bare ZnS(110) of the F4̄3m zinc-blende polymorph, etch step CF3I(g) → CF3 (on 1 S) + I (on 1 Zn) (CF3I breaking its C-I bond), 1.22 nm² slab cell; r2SCAN+rVV10; r(I-C) at the TS, bond broken 3.03 angstrom; lower bound on the barrier's imaginary frequency along the reaction coordinate at the transition state 171 cm⁻¹
bare a-Al2O3, etch step CF3I(g) → CF3 (on 1 O) + I (on 1 Al), with the surface's O-Al and O-Al formed, and O-Al parted (CF3I breaking its C-I bond), A_cell = 1.11 nm²; r2SCAN+rVV10 (remark: one patch of a glass that a learned potential made); scissile I–C bond length in the transition structure 3.01 angstrom; lower limit for the imaginary reaction-coordinate frequency of the activated complex 450 cm⁻¹